First-principles data

Compound; Symmetry; Case; Theory; Result
tetragonal La2Ni3As4; #115; -; DFT (r2SCAN); electronic density of states at the Fermi level N(E_F) 0.42 per eV per atom
orthorhombic YMoN3; #40; -; DFT (r2SCAN); r2SCAN band gap without spin-orbit coupling 1.26 eV
trigonal Li9Al4Sn5; #164; -; DFT (r2SCAN); "bare conduction-electron plasma energy E_p 3.49 eV; minimum Drude plasma frequency over polarization directions 3.36 eV; ħω of the lowest plasmon 13.10 eV; solar-weighted absorptance of an optically thick sample 42 %; visible light transmission (VLT) through a 10 nm film 16 %; spectral width of the indefinite-permittivity range 0.00 eV"
tetragonal Mg2AgAu; #123; -; DFT (r2SCAN); V/N 17.8 Å3/atom
orthorhombic Rb2SrTlSb2; #26; 121Sb Mössbauer spectrum; r2SCAN+rVV10; mean isomer shift δ with respect to InSb 0.14 mm/s
monoclinic Sn2SbCl7; #15; -; r2SCAN+rVV10; "occupation n_5s per Sn atom 1.9; centroid of the occupied Sn 5s PDOS (E_VBM = 0) -4.08 eV; occupation n_5p per Sn atom 1.4; occupation n_5s per Sb atom 1.9; centroid of the occupied Sb 5s PDOS (E_VBM = 0) -7.43 eV; occupation n_5p per Sb atom 2.0"
tetragonal Mg4ReN5; #79; -; hybrid DFT (HSE06); "theoretical direct gap E_g^dir 2.34 eV; theoretical SOC-corrected band gap 2.16 eV; theoretical smallest same-k valence-to-conduction gap with SOC 2.23 eV"
tetragonal TiRu4Al3; #139; -; DFT (r2SCAN); maximum ρλ over the transport axes 8.91 ×10⁻¹⁶ Ω m²
tetragonal Sc5Ag4Ga; #123; -; DFT (r2SCAN); "PDOS(E_F) of scandium 3d orbitals per eV per atom of Sc 0.91; PDOS(E_F) of silver 4d orbitals per eV per atom of Ag 0.068; PDOS(E_F) of gallium 4s orbitals per eV per atom of Ga 0.023; PDOS(E_F) of gallium 4p orbitals per eV per atom of Ga 0.27"
rhombohedral Ti2V3Ni; #166; -; DFT (r2SCAN); "occupation n_3d per Ti atom 2.9; band center ε_3d − E_F of occupied Ti states -1.35 eV; occupation n_3d per V atom 4.1; band center ε_3d − E_F of occupied V states -1.54 eV; occupation n_3d per Ni atom 8.7; band center ε_3d − E_F of occupied Ni states -2.73 eV"
tetragonal Y2Ti2Ge2N; #139; -; DFT (r2SCAN); "mean Bader basin volume V_Bader of Y 16.5 Å3; mean Bader basin volume V_Bader of Ti 10.5 Å3; mean Bader basin volume V_Bader of Ge 30.7 Å3; mean Bader basin volume V_Bader of N 12.4 Å3"
ScHfAl4; F-43m; -; DFT (r2SCAN); "total DOS at the Fermi energy calculated with SOC 0.30 per eV per atom; spin-orbit-corrected cohesive energy E_coh 4.58 eV/atom"